DFT results

## AgInGeSe4 (I-4)
HSE06 results
theoretical min. direct gap: 1.88 eV

## Zn4Te5 (C2)
HSE06 results
theoretical min. direct gap: 2.22 eV